According to DFT (PBEsol), ZnMnS$_2$ [R3m] (on the lattice of CdMnS2) has a hole mass (harmonic mean over directions) of 0.336 m_e and a largest spin moment on one atom of 4.339 μB.

According to TPSS, K$_2$PtI$_6$ [Fm$\bar{3}$m] (remark: doubtful) has a hole mass (harmonic mean over directions) of 0.878 m_e.

According to r²SCAN+D3(BJ), PaOBr3 [C2/m] (remark: doubtful) has a hole mass (harmonic mean over directions) of 2.194 m_e.

According to DFT-LDA, Sn4PtS10 [P-3m1] has a hole mass (harmonic mean over directions) of 1.865 m_e.

According to PBE+D4, Au$_2$O$_3$ [Fdd2] has a hole mass (harmonic mean over directions) of 2.058 m_e.

At the DFT-LDA level, lithium niobite (LiNbO$_2$) shows a hole mass (harmonic mean over directions) of 0.641 m_e.

According to DFT (PBEsol), Ge2SiN4 [Cc] (-3% uniaxial strain along [010], other dimensions held) (remark: doubtful) has a hole mass (harmonic mean over directions) of 1.287 m_e.

According to DFT (r2SCAN), SnSi$_{11}$ [Cm] (remark: doubtful: the gap is so narrow that the bands may be inverted) has a hole mass (harmonic mean over directions) of 0.305 m_e.

At the DFT (PBE) level, CsLiZnF$_4$ [P4/mmm] shows a hole mass (harmonic mean over directions) of 1.808 m_e.

At the r²SCAN+D3(BJ) level, ordered GaSe$_{0.5}$S$_{0.5}$ [R3m] (+2.25% shear strain between [1-100] and [0001]) shows a hole mass (harmonic mean over directions) of 0.393 m_e, an energy relative to the unstrained cell of 0.407 meV/atom and a shear stress of 0.250 GPa.

At the DFT (PBEsol) level, CHfSiO$_6$ [P1] (+1% biaxial strain in the (100) plane) (remark: doubtful) shows a hole mass (harmonic mean over directions) of 2.638 m_e.

According to DFT (r2SCAN), ScBiAl$_2$O$_6$ [R3] (+3% biaxial strain in the (0001) plane, other dimensions held) has a hole mass (harmonic mean over directions) of 1.788 m_e, an energy relative to the unstrained cell of 27.26 meV/atom and a mean in-plane stress, positive in tension of 13.57 GPa.

At the DFT (PBEsol) level, Cd$_2$InAl$_3$O$_8$ [Cm] (remark: doubtful) shows a hole mass (harmonic mean over directions) of 3.237 m_e.

At the DFT (r2SCAN) level, Al$_4$HfTiO$_{10}$ [Amm2] (+1.2% biaxial strain in the (001) plane) shows a hole mass (harmonic mean over directions) of 1.118 m_e.

At the MS2 level, manganite (HMnO$_2$) shows a hole mass (harmonic mean over directions) of 3.074 m_e and a largest spin moment on one atom of 3.546 μB.

At the rVV10 level, PbSnBr4 [P4/nmm] shows a hole mass (harmonic mean over directions) of 1.046 m_e.

According to DFT-LDA, ZnSnO2 [Imma] (remark: doubtful) has a hole mass (harmonic mean over directions) of 0.937 m_e.

At the vdW-DF-cx level, ordered CdTe$_{0.5}$Se$_{0.5}$ [Cm] (-3% uniaxial strain along [010]) shows a hole mass (harmonic mean over directions) of 0.159 m_e, an energy relative to the unstrained cell of 2.967 meV/atom and a uniaxial stress, positive in tension of -0.984 GPa.

At the optB88-vdW level, Ti$_2$Pt$_2$GeSi [R3m] (-1% biaxial strain in the (11-20) plane) shows a hole mass (harmonic mean over directions) of 0.768 m_e.

At the RPBE level, CdScInO$_4$ [R3m] (remark: doubtful) shows a hole mass (harmonic mean over directions) of 2.442 m_e.

At the DFT (PBE) level, ordered Ti$_{0.75}$Zr$_{0.25}$O$_2$ [Pmm2] shows a hole mass (harmonic mean over directions) of 1.439 m_e.

At the DFT (PBE) level, WMo$_3$S$_6$Se$_2$ [Cm] (+1.5% biaxial strain in the (100) plane) shows a hole mass (harmonic mean over directions) of 0.734 m_e.

According to DFT (PBEsol), orthorhombic WSnO$_4$ (+2.4% biaxial strain in the (010) plane) (remark: doubtful) has a hole mass (harmonic mean over directions) of 2.538 m_e.

At the DFT (PBE) level, LaAlY$_2$O$_6$ [P3m1] (on the lattice of LaScY2O6) (remark: doubtful) shows a hole mass (harmonic mean over directions) of 8.059 m_e.

According to r²SCAN+D3(BJ), AlB3N4 [Imm2] (at 4 GPa) (remark: doubtful) has a hole mass (harmonic mean over directions) of 1.135 m_e.

At the mBJ level, CsTlPb$_2$F$_6$ [R3] shows a hole mass (harmonic mean over directions) of 0.723 m_e.

At the DFT-LDA level, ZnGa$_2$SiO$_6$ [I4/m] (remark: doubtful) shows a hole mass (harmonic mean over directions) of 1.501 m_e.

At the optB88-vdW level, Cd$_3$Zn$_3$S$_5$Se [Cm] (+1% biaxial strain in the (001) plane, other dimensions held) shows a hole mass (harmonic mean over directions) of 0.353 m_e.

At the PBE+D3 level, a sheet of GaSe (on the lattice of GaTe) shows a hole mass (harmonic mean over directions) of 2.337 m_e.

According to DFT (PBE), CdHgBe$_3$Se$_5$ [Imm2] has a hole mass (harmonic mean over directions) of 0.292 m_e.

According to DFT (PBE), SnCO4 [C2] has a hole mass (harmonic mean over directions) of 4.726 m_e.

At the DFT (PBE) level, ScSi2NbO8 [I-4m2] shows a hole mass (harmonic mean over directions) of 2.568 m_e, a shear modulus (Hill average) of 100.5 GPa, a Young's modulus (Hill average) of 259.6 GPa, an elastic constant C11 of 371.6 GPa and an elastic constant C12 of 67.62 GPa.